Crystal & Space group & Case & experiment & Functional & Remark & Largest single-site spin moment (m$_{max}$) [μB] \\
\hline
O$_{5}$SiTl$_{2}$V & P4/nmm & - & - & PBE+U & - & 1.040 \\
K2NiF4-type CoLa$_{2}$O$_{4}$ & - & - & CoLa2O4 (phase not stated): ordered moment 2.9 μB (single crystal, for Co, same in both magnetic phases, not corrected for zero-point reduction, neutron diffraction) & MS1 & doubtful: the run may have ended in a false, metastable or unconverged electronic or spin state & 0.951 \\
CoIr$_{9}$Ru$_{2}$ & P4/mmm & +1% (100) biaxial strain & - & optPBE-vdW & doubtful & 0.631 \\
CoCu$_{3}$ & P4/nmm & - & - & DFT (LDA) & doubtful & 1.392 \\